Calculated properties

H interstitial near the interface of SiO2 on both c-plane faces of 4H-SiC (model no. 3), C-face (000-1) 4H-SiC/a-SiO2 interface 2, 2.4 Å on the SiO2 side, bonded to 1 O in the +1 state and to 1 O in the -1 state by HSE06 (remark: one site in one model; includes a wider rearrangement of the stack; its rebonding leaves an atom further out short of a bond; involves a charge that breaks a bond of the interface's own; the H stays a proton, with its electrons on the stack's own atoms; its depth differs with its charge; this method missed its lab check) → U_eff = E(q+1) + E(q−1) − 2E(q) at q = 0 0.90 eV
oxygen vacancy near the Al2SiO5/GaN(0001) interface, 3.3 Å from interface 1 into the amorphous Al2SiO5, Ga-polar (0001) GaN/Al2SiO5 interface, site with 2 Al + 1 Si neighbours by HSE06 (remark: one site in one model; includes a wider rearrangement of the stack; not converged with the cell's size; a lower structure may be missing; this method missed its lab check) → U_eff = E(q+1) + E(q−1) − 2E(q) at q = +1 -2.72 eV
interstitial O atom near the interface of a SiO2 layer on Si(111), 5.6 Å inside a-SiO2 from interface 2, Si coordination number 2 (q = 0) and 2 (q = -2) by r2SCAN (remark: one site in one model; the defect moves or rebonds away from this site; its depth differs with its charge; the same calculation in HSE06 missed its lab check) → U_eff = E(q+1) + E(q−1) − 2E(q) at q = -1 -0.16 eV
near-interface Ge vacancy in GeO2/Ge(001), at a depth of 0.1 Å in amorphous GeO2 from interface 2, with 1 Ge and 3 O nearest neighbors by r2SCAN (remark: one site in one model; the defect moves or rebonds away from this site; includes a wider rearrangement of the stack; the same calculation in HSE06 missed its lab check) → U_eff = E(q+1) + E(q−1) − 2E(q) at q = -1 -1.53 eV
interstitial O near the interface of amorphous SiO2 on amorphous InGaZnO4, 3.7 Å into the amorphous InGaZnO4 from interface 1, bonded to 1 O at charge +2, bonded to 2 Ga + 1 In at charge -2 by HSE06 (remark: one site in one model; includes a wider rearrangement of the stack; the defect moves or rebonds away from this site; not converged with the cell's size; its depth differs with its charge; this method missed its lab check) → U_eff = E(q+1) + E(q−1) − 2E(q) at q = +1 -0.93 eV, U_eff = E(q+1) + E(q−1) − 2E(q) at q = -1 -0.61 eV
O atom in an interstitial position near the boundary between monoclinic HfO2(001) and amorphous SiO2, 0.3 Å into the monoclinic HfO2 from interface 2, bonded to 2 Si at charge +2, bonded to 2 Si at charge -2 by TASK (remark: one site in one model; the defect moves or rebonds away from this site; its depth differs with its charge; the same calculation in HSE06 missed its lab check) → U_eff = E(q+1) + E(q−1) − 2E(q) at q = +1 0.60 eV, U_eff = E(q+1) + E(q−1) − 2E(q) at q = 0 1.21 eV